formula, case, theory, remark, quadrupole coupling C_Q of ¹⁷O [MHz]
amorphous In-Ga-Zn oxide (In:Ga:Zn = 10:1:1), "O atom (bonded to 4 In; to 3 In without the defect; 3.06 Å from the defect) at interstitial H (charge -1; as H on metal; nearest metals In at 1.8 Å, In at 2.0 Å, Ga at 3.2 Å, In at 3.3 Å and Zn at 3.5 Å)", HSE06 on r2SCAN geometries, such values missed their lab check; a learned potential made the glass; usually not the lowest form at this charge, 2.47